First-principles data

According to r2SCAN+rVV10, the reaction Ge2H6(g) → Ge2H5* + H* (dissociative adsorption) at the two atoms of one dimer (bare Ge and bare Ge) on clean Ge(001)-2×1 (2.56 nm² cell) has a Ge-Ge distance at the transition state (a bond that the reaction forms) of 2.95 Å, a H-Ge distance at the transition state (a bond that the reaction forms) of 1.69 Å, a Ge-H distance at the transition state (a bond that the reaction breaks) of 1.82 Å and a lower bound on the transition state's imaginary frequency of 241 cm-1.

At the r2SCAN+rVV10 level, the reaction Ge2H6(g) → Ge2H5* + H* (dissociative adsorption; Ge2H5 goes to the Ge atom and H to the Si atom) at neighbouring atoms of two dimers in one row (bare Si and bare Ge) on 2×1 reconstruction of the clean Si(001) surface (2.36 nm² surface cell) shows a Ge-Ge distance at the transition state (a bond that the reaction forms) of 3.05 Å, a H-Si distance at the transition state (a bond that the reaction forms) of 1.76 Å, a Ge-H distance at the transition state (a bond that the reaction breaks) of 1.73 Å and a lower bound on the transition state's imaginary frequency of 127 cm-1.